Computed values

| compound | symmetry | theory | formation energy [eV/atom] |
|---|---|---|---|
| Co3IrNi4 | P4/mmm, No. 123 | GGA-PBEsol | 0.06 |